DFT results

formula; system; theory; remark; result
the gas-phase ligand exchange RhCl(PF3)2 + Zn(C2H5)2 → Rh(C2H5)(PF3)2 + Zn(C2H5)Cl; -; PW6B95-D3(BJ)//ωB97X-D3(BJ); not checked against measurements; enthalpy barrier at 298 K with respect to the free reactants on the singlet potential energy surface -71.0 kJ mol⁻¹
an isolated pair of neutral Nb and Pt atoms; lowest electronic state found, head-on collision, by centre-of-mass energy; scalar-relativistic PBE0; "not checked against measurements; lacks spin-orbit coupling, which matters here"; "closest-approach distance at 1 eV 1.752 Å; closest-approach distance at 3 eV 1.699 Å; closest-approach distance at 10 eV 1.579 Å; closest-approach distance at 30 eV 1.408 Å; closest-approach distance at 100 eV 1.178 Å"
hydrolytic cleavage of the Si-Si bond of SiH2(OH)-SiF3 in liquid water (cluster model for Si); 3 further explicit waters, in pure water, associative path; ωB97M-V/SMD//B3LYP-D4; this method missed its lab check; "ΔE‡_elec(gas) contribution to ΔG‡ (25 °C) 47.0 kJ mol⁻¹; continuum solvation component of the Gibbs free energy barrier at 25 °C -47.4 kJ mol⁻¹; vibrational zero-point term in the activation Gibbs energy at T = 25 °C 6.5 kJ mol⁻¹; thermal enthalpy term in the activation free energy at 25 °C -0.3 kJ mol⁻¹; −TΔS‡ at 25 °C 43.4 kJ mol⁻¹"
Al at the Σ17 (530)[001] symmetrical tilt grain boundary in body-centred cubic Mo; one solute atom per 0.87 nm²; PBEsol; the same calculation in r2SCAN missed its lab check; solute binding energy at the most stable site relative to a substitutional site in bulk Mo, negative if bound -0.11 eV